{"compound": "Sc2MgInN", "space_group": "#123", "method": "DFT (r2SCAN)", "N 2p electron count per atom (filled states)": 4.5, "band center ε_2p − E_F of occupied N states [eV]": -4.17}
{"compound": "CoSc6Br10", "space_group": "#2", "method": "r2SCAN+rVV10", "shortest Co–Sc bond length [Å]": 2.33, "shortest Sc–Br bond length [Å]": 2.61}
{"compound": "NiPtZn", "space_group": "Cm", "method": "DFT (r2SCAN)", "partial DOS of Ni 3d states at E_F per eV and Ni atom": 0.84, "partial DOS of Pt 5d states at E_F per eV and Pt atom": 0.29, "partial DOS of Zn 3d states at E_F per eV and Zn atom": 0.011}
{"compound": "Y3Ni6Si2", "space_group": "#229", "method": "DFT (r2SCAN)", "density of states at the Fermi energy [per eV per atom]": 0.28}
{"compound": "FeHf4S8", "space_group": "#12", "method": "DFT (r2SCAN)", "size of the spin moment per iron atom with spin-orbit interaction included [μ_B]": 2.99}
{"compound": "AgInCr4S8", "space_group": "F-43m", "method": "DFT (r2SCAN)", "net spin moment [μ_B/atom]": 0.86}
{"compound": "Rb2HgV2O7", "space_group": "R-3m", "method": "hybrid DFT (HSE06)", "computed E_gap [eV]": 4.55}
{"compound": "RhSbS", "space_group": "Pbca", "method": "DFT (r2SCAN)", "average volume per atom [Å3/atom]": 18.9}
{"compound": "NiCu2Au", "space_group": "#119", "method": "DFT (r2SCAN)", "interband contribution to ε_2 at 0.5 eV": 40, "interband contribution to ε_2 at 0.75 eV": 33, "interband contribution to ε_2 at 1 eV": 28, "interband contribution to ε_2 at 1.25 eV": 25, "interband contribution to ε_2 at 1.5 eV": 23, "interband contribution to ε_2 at 2 eV": 20}
{"compound": "In6Ga", "space_group": "#12", "method": "DFT (r2SCAN)", "In 5s electron count per atom (filled states)": 1.2, "band center ε_5s − E_F of occupied In states [eV]": -4.78, "In 5p electron count per atom (filled states)": 1.7, "band center ε_5p − E_F of occupied In states [eV]": -3.42, "Ga 4s electron count per atom (filled states)": 1.3, "band center ε_4s − E_F of occupied Ga states [eV]": -5.50}
{"compound": "Y2ZnIn", "space_group": "Fm-3m", "method": "DFT (r2SCAN)", "density of states at the Fermi energy [per eV per atom]": 0.68}
{"compound": "YPdSi", "space_group": "#59", "method": "DFT (r2SCAN)", "formation energy per atom [eV atom⁻¹]": -1.05}
{"compound": "RbK3Na2I6", "space_group": "#12", "method": "r2SCAN+rVV10", "energy above the convex hull [meV/atom]": 21, "cohesive energy of the solid [eV atom⁻¹]": 2.82, "mass density [g/cm3]": 3.45, "energy of formation including the spin-orbit interaction [eV atom⁻¹]": -1.587}
{"compound": "CuZnSn", "space_group": "F-43m", "method": "DFT (r2SCAN)", "average Bader volume of Cu [Å³]": 15.3, "average Bader volume of Zn [Å³]": 15.5, "average Bader volume of Sn [Å³]": 23.2}
{"compound": "YCo2B2", "space_group": "#139", "method": "DFT (r2SCAN)", "interband ε_2 averaged over 800–2500 nm": 22}
{"compound": "Ba4CaSe5", "space_group": "R-3m", "method": "r2SCAN+rVV10", "hole eff. mass (ab plane) [m0]": 1.2, "hole effective mass along the c axis [m0]": 1.3}